Within GGA-PBEsol, the (110) surface of fluorite-type PtSn2 (Fm-3m) (6.8 Å film) is found to have a D(E) averaged from about 0.2 eV below to about 0.2 eV above EF of 0.631 states/eV per atom.
Within GGA-PBEsol, Hf3Ti3C2N4 (P3m1) is found to have a D(E) averaged from about 0.4 eV below to about 0.4 eV above EF of 0.312 states/eV per atom.
Within r²SCAN, Sc8Te5S3Se2 (P1) is found to have a V/N of 24 Å3/atom.
The (100) surface of ScCuSSe (C2/m) (18.6 Å film) was studied in r²SCAN+D3(BJ), where its surface formation energy equals 0.6 J m⁻².
A substitutional P impurity at the O site (P(O)) in iron sesquioxide (R-3c, #167) (on 1 of 24 sublattice sites) was studied in SOGGA, where its D(E) averaged from about 0.4 eV below to about 0.4 eV above EF equals 0.934 states/eV per atom, its near-EF spin polarization equals -39.59 % and its largest local magnetic moment (spin contribution) equals 3.546 Bohr magnetons.
Within vdW-DF-cx, a substitutional P impurity at the Te site (P(Te)) in Te₂V₃ (I4/mmm, #139) (on 1 of 10 sublattice sites) is found to have a D(E) averaged from about 0.4 eV below to about 0.4 eV above EF of 0.765 states/eV per atom.
V substituting for Ti in Ti2Pt9In (P4/mmm) (1 in 4) was studied in PET-OMat-S (machine-learned potential), where its substitution energy equals 1.8 eV.
A (100) slab of Si₃TaTi₂ (P2/m, #10) (5.6 Å thick) was studied in r²SCAN+SOC, where its D(E) averaged from about 0.2 eV below to about 0.2 eV above EF equals 0.758 states/eV per atom.
Within r²SCAN, a (001) slab of As₂Pd₇Sb₂Zn (I4/mmm, #139) (14.9 Å thick) (remark: doubtful) is found to have a D(E) averaged from about 0.2 eV below to about 0.2 eV above EF of 0.450 states/eV per atom.
A neutral P vacancy (V(P)) in La₂N₆P₂Sr (P-1, #2) (pure-element reservoirs, 33-atom supercell) was studied in GGA-PBEsol, where its ΔEf equals 4.9 eV.
Within BEEF-vdW, a (10-11) slab of CaMg₂O₈P₂ (P-3, #147) (7.7 Å thick) is found to have an E_vac − E_VBM of 6.8 eV.
Within HSE, a (001) slab of dihafnium nitride (Pnnm, #58) (8.0 Å thick) is found to have a computed electronic band gap of 0.0 eV.
Pd₅V (Cmmm, #65) was studied in HSE, where its D(E) averaged from about 0.2 eV below to about 0.2 eV above EF equals 0.508 states/eV per atom, its near-EF spin polarization equals 25.24 % and its largest local magnetic moment (spin contribution) equals 1.954 Bohr magnetons.
The (100) surface of SrPd2Sb (Pnma) (3.9 Å film) was studied in GGA-PBEsol, where its D(E) averaged from about 0.2 eV below to about 0.2 eV above EF equals 0.853 states/eV per atom.
Within r²SCAN+SOC, a substitutional P impurity at the Bi site (P(Bi)) in BiPd₂Sr (R-3m, #166) (on 1 of 8 sublattice sites) (remark: doubtful) is found to have a D(E) averaged from about 0.4 eV below to about 0.4 eV above EF of 0.447 states/eV per atom.
Within mTASK, a (100) slab of GaNi₈Pt₂ (C2/m, #12) (12.3 Å thick) is found to have a magnetic moment of 0.6 μB per atom.
Within HISS, the (110) surface of HfS (I41md) (13.1 Å film) is found to have an E_vac − E_CBM of 2.5 eV.
Within r²SCAN, a freestanding sheet of FGaS (Pnnm, #58) (3-layer-thick film) is found to have an E_vac − E_CBM of 4.8 eV.
Within r²SCAN, a neutral K interstitial (Kᵢ) in FeKMo₂O₈ (P-3m1, #164) (pure-element reservoirs, 36-atom supercell) is found to have a ΔEf of -2.5 eV.
A neutral Se-on-S antisite defect (Se(S)) in ordered Hf₀.₇₅Ti₀.₂₅S₀.₅Se₁.₅ (C2/m, #12) (supercell size: 36 atoms) was studied in HSE06+D3(BJ), where its computed largest gap near EF equals 0.789 eV and its computed E_LUMO − E_HOMO equals 0.789 eV.
Within HSE, a substitutional Sb impurity at the Cd site (Sb(Cd)) (site 1 of 2) in ordered Cd₀.₅Zn₀.₅S₀.₇₅Se₀.₂₅ (R3m, #160) (on 1 of 8 sublattice sites) is found to have a total spin magnetic moment of the cell of 1 Bohr magnetons and a largest local magnetic moment (spin contribution) of 0.306 Bohr magnetons.
Within r²SCAN, a neutral La-on-Cu antisite defect (La(Cu)) (4-fold site) in Al₄Cu₃La₂Pd (P-4m2, #115) (pure-element reservoirs, 40-atom supercell) is found to have a ΔEf of 1.3 eV.
Within rev-vdW-DF2, a freestanding sheet of ordered HfS₀.₂Se₁.₈ (Cm, #8) (layer number N = 1) is found to have a direction-averaged hole mass mh (harmonic mean) of 0.181 m₀.
Within BEEF-vdW, a (110)-cut slab of AlCuPdZn (roughly 11 angstroms thick) is found to have a computed electronic band gap of 0.0 eV.
Within HSE, Ga substituting for Cu in MnPtCu2 (I4/mmm) (10% Ga) is found to have a D(E) averaged from about 0.4 eV below to about 0.4 eV above EF of 0.260 states/eV per atom, a near-EF spin polarization of -14.18 %, a total spin magnetic moment of the cell of 22.35 Bohr magnetons and a largest local magnetic moment (spin contribution) of 4.367 Bohr magnetons.
Within DSH, a neutral Na-on-In antisite defect (Na(In)) (site 1 of 2) in BiI₆In₂Na (R3, #146) (supercell size: 30 atoms) is found to have a computed largest gap near EF of 3.135 eV and a computed E_LUMO − E_HOMO of 3.135 eV.
Within r²SCAN, a (100)-cut slab of CaCu₄Mg₂ (roughly 13 angstroms thick, using the ordered phase's crystallographic axes, outermost copper atoms replaced by cobalt) is found to have a magnetic moment of 0.3 μB per atom.
A substitutional Sn impurity at the Ga site (Sn(Ga)) in GaTi₂ (I4/mmm, #139) (on 1 of 9 sublattice sites) was studied in MACE-MPA-0 (machine-learned potential), where its substitution energy equals 0.3 eV.
Ni₂P₂Tm (I4/mmm, #139) was studied in vdW-DF-cx+U+SOC, where its magnetic moment equals 0.2 μB per atom.
A (311) slab of InPd₃ (Pm-3m, #221) (6.0 Å thick) was studied in r²SCAN, where its mean distance to the closest neighbouring atom equals 2.731 Å, its film thickness (nucleus to nucleus) equals 4.706 Å and its shortest interatomic contact equals 2.712 Å.
ordered BeMg₀.₅Zn₂.₅S₄ (Amm2, #38) was studied in r²SCAN, where its V/N equals 18 Å3/atom.
Within GGA-PBEsol, a substitutional Mn impurity at the Ti site (Mn(Ti)) (12-fold site) in Te₄Ti₅ (I4/m, #87) (6.67% Mn-doped) is found to have a D(E) averaged from about 0.4 eV below to about 0.4 eV above EF of 0.828 states/eV per atom, a near-EF spin polarization of 2.96 %, a total spin magnetic moment of the cell of 2.007 Bohr magnetons and a largest local magnetic moment (spin contribution) of 2.677 Bohr magnetons.